DFT results

With CCSD(T)//ωB97X-D3(BJ), we obtain for the gas-phase dissociative ionization e⁻ + RuEt → Ru⁺ + C2H5 + 2 e⁻ (remark: not checked against measurements; a species has a lower, rearranged form; an atom's spin-orbit lowering may be too small) a thermochemical threshold energy at 0 K of 9.32 eV.
Calculations on an O atom (bonded to 1 Ga and 3 Zn at 1.87 to 2.09 Å) in amorphous In-Ga-Zn oxide (In:Ga:Zn = 1:1:2) (defect-free, quenched sample 5) with r2SCAN (remark: such values missed their lab check; a learned potential made the glass) yield a quadrupole coupling C_Q of ¹⁷O of 2.57 MHz and a field-gradient asymmetry η of 0.33.
Calculations on the reaction MoHCp2* → MoH(Cp)* + (Cp)* on Mo(111) with rev-vdW-DF2 (remark: the barrier may be too low, as DFT didn't follow the whole path; the barrier may be far too high, as the path may not begin at the reactant's lowest pose) yield a Mo-C distance in the transition state (breaking bond) of 3.15 Å, a magnitude of the transition state's imaginary frequency (rigid slab) of 34 cm-1, a net Bader charge on the adsorbate in the transition state of -2.26 e and a zero-point correction to the forward barrier of -0.22 eV.
Calculations on an O atom (bonded to 2 In and 1 Ga; 3.97 Å from the defect) at interstitial H (charge -1; as H on metal; nearest metals Zn at 1.7 Å, In at 1.9 Å, Zn at 2.7 Å, In at 2.9 Å and Ga at 3.3 Å) in amorphous InGaZnO4 with r2SCAN (remark: not checked against measurements; a learned potential made the glass; usually not the lowest form at this charge; includes a lasting rearrangement of the glass; without the cell's charged background, about 0.2 eV higher per unit of positive charge; with the core hole its sign may differ) yield an initial-state O 1s binding-energy shift (relative to its element's mean in the defect-free film) of -0.41 eV and an initial-state O 1s binding-energy shift (relative to the same atom without the defect) of -0.03 eV.
Calculations on Al-for-S substitution in a freestanding 1T-phase SnS2 monolayer with dielectric-dependent range-separated hybrid r2SCAN (remark: a further charge may be stable) yield a highest stable charge of 0.00 e and a lowest stable charge of -2 e.
Calculations on a carbon interstitial defect in alpha-quartz silicon dioxide in P3_221, trigonal (total spin moment of 0 μB in the +2 charge state and 1 μB in the +1 charge state) with HISS (remark: the same atoms are lower as another defect; one charge is never the lowest (negative U); this method missed its lab check) yield a transition level above valence band (+2/+1) of 3.70 eV and a transition level below conduction band (+2/+1) of 5.28 eV.
With HSE06, we obtain for copper replacing hafnium in monoclinic hafnia in P2_1/c, monoclinic (total spin moment of 2 μB in the -1 charge state and 1 μB in the -2 charge state, with a metastable structure in the -1 charge state) (remark: such values missed their lab check) an effective phonon energy (charge -1, along the -1/-2 configuration coordinate) of 27 meV, a relaxation energy (charge -2, from the geometry of charge -1) of 1.45 eV, a Huang Rhys factor (charge -2, from the geometry of charge -1) of 43, an effective phonon energy (charge -2, along the -1/-2 configuration coordinate) of 29 meV and an emission width at 0 K (electron capture at charge -1) of 0.57 eV.
Calculations on the gas-phase reaction [AlMe2(NH2)]2 → 2 AlMe2(NH2) with a collision-limit estimate on r2SCAN-D4//PBE0-D3(BJ) (remark: not checked against measurements) yield a log10 of an upper bound on the high-pressure rate constant in s⁻¹ (200 °C) of -6.1, a log10 of an upper bound on the high-pressure rate constant in s⁻¹ (300 °C) of -1.6 and a log10 of an upper bound on the high-pressure rate constant in s⁻¹ (400 °C) of 1.6.
Calculations on a defect pair of substitutional boron and substitutional platinum in Si (silicon) (charge 0, Cs but nearly C3v symmetry, local vibrational mode: the highest of 2, mainly a stretch of Si-B) with HSE06 at r2SCAN's lattice yield a harmonic wavenumber (64-site cell, one k-point) of 656 cm-1.
Calculations on NbPd2 in Immm, orthorhombic (orientation-averaged, single crystal, diffuse surface scattering (p = 0)) with PBEsol + a Boltzmann size-effect model (remark: not checked against measurements; its bulk resistivity comes from a calculation that missed its lab check) yield a thin-film resistivity at 295 K (5 nm thick) of 22.5 μΩ cm, a thin-film resistivity at 295 K (10 nm thick) of 17.5 μΩ cm, a thin-film resistivity at 295 K (20 nm thick) of 14.9 μΩ cm and a thin-film resistivity at 295 K (50 nm thick) of 13.3 μΩ cm.
With transition-state theory on r2SCAN+rVV10, we obtain for the reaction [C6H4N3]* + HfCl4 → Cl* + [C6H4N3]HfCl3 at a full inhibitor layer of benzotriazole (bound by benzotriazole + NH2* → C6H4N3* + NH3; 3.4 per nm²), less one molecule per cell, on amorphous Si3N4 with 4.3 NH2 and 4.3 NH per nm² (1.16 nm² cell, gas at 10 Pa) (remark: not checked against measurements; its edge-sharing tetrahedra may be unusually reactive; one patch of a glass that a learned potential made; the slab has a lower form; with estimated vibrations) a Arrhenius activation energy of desorption of the gaseous product (250 °C) of 1.14 eV, a log10 of the prefactor of desorption of the gaseous product in s⁻¹ (250 °C) of 20.4 and a log10 of the rate constant of desorption of the gaseous product in s⁻¹ (250 °C) of 9.4.
With r2SCAN+rVV10, we obtain for the reaction Si-O + HBr → Si-Br + H-O of one molecule with one Si-O bond in low-k organosilicate glass (SiCOH) with a 1:1 CH3:Si ratio (Si22C22O33H66 supercell) (at one 1.64 Å bond picked for a low transition state, with the attacked Si bonded to O at 1.61, O at 1.64, O at 1.64 and C at 1.84 Å, and the leaving O to 2 Si at an angle of 127° to the bond) (remark: barely checked against measurements; the glass is a bond-switching model; probably about 0.2 eV too low, to judge by coupled cluster on molecules) a transition-state energy (relative to the free gas and the empty glass) of 0.89 eV and an activation barrier (from the molecule's lowest state beside the bond) of 1.37 eV.